{"compound": "WC-type BRu", "system": "W atom occupying a Ru lattice site, sublattice concentration 1/18", "method": "HISS", "mean density of states in a window of roughly ±0.4 eV centred on EF [states/eV per atom]": 0.180}
{"compound": "Ti6AlAs2", "space_group": "P-62m", "method": "PBEsol", "mean density of states in a window of roughly ±0.4 eV centred on EF [states/eV per atom]": 0.623, "G_Hill [GPa]": 71.27, "aggregate Young's modulus Y (VRH) [GPa]": 182.4, "elastic modulus C11 [GPa]": 242.1, "elastic modulus C12 [GPa]": 99.48, "elastic modulus C13 [GPa]": 98.34}